Calculations on gaseous CFClBrI (name: bromochlorofluoroiodomethane) with ωB97M-V//ωB97X-D3(BJ) (remark: not checked against measurements) yield a VEA of 0.52 eV, an electron affinity (adiabatic) of 1.62 eV and a vertical detachment energy of the anion of 2.80 eV.